HSE06 ΔSCF on r²SCAN+rVV10 geometries predicts that a Ta atom (in Cl3Ta; bonded to 3 Cl, and to 3 O of the surface) of the adsorbed product of the step O-H* + O-TaCl4* → (O)2TaCl3* + HCl (earlier: TaCl5 binds at O-H and loses Cl as HCl) on hydroxylated α-Al2O3(0001), with 15.3 bridging OH per nm² (coverage 0.73 per nm²) (remark: not checked against measurements; the product may have lower forms; less sure for a transition metal in a compound) has a Ta 4f7/2 chemical shift referenced to the tantalum atom bonded to 5 Cl in the free TaCl5 molecule of -3.17 eV.
RPBE ΔSCF on r²SCAN+rVV10 geometries predicts that a surface Ta atom (bonded to 5 N, and to I of the adsorbate; 0.5 Å below the adsorbate-free surface's top heavy atom; one of 4 alike) beside intact adsorbed HfI4 on bare cubic TaN(100), distorted (coverage 0.65 per nm²) (remark: its lab check passed, but had no case like this; the thin slab distorts; the surface is metastable, as it has a lower form; the slab is probably too thin, so it may be 0.4 eV off) has a Ta 4f7/2 chemical shift referenced to the substrate's own Ta 4f7/2 line of -0.22 eV.